## Be4 Ge19 Sr4 (#217), phosphorus at the germanium position (PGe)
derived from HSE06, and from a hydrogen-like model (on r²SCAN's band mass), and from the study of a defect (r²SCAN, against HSE06's band edges) results
formation energy of ionised P at the conduction-band bottom: -0.06 eV